Calculated properties

vdW-DF predicts that ZnAlInO4 (Imma) has an E_form of -2.1 eV per atom.
LDA predicts that trigonal CGe4Sn (P3m1) has an average DOS within approximately ±0.2 eV of the Fermi level of 0.214 states/eV per atom, a Voigt–Reuss–Hill shear modulus of 40.87 GPa, a Young's modulus E in the Hill approximation of 104.3 GPa, a single-crystal elastic constant C11 of 119.9 GPa, a single-crystal elastic constant C12 of 56.43 GPa and a single-crystal elastic constant C13 of 42.66 GPa.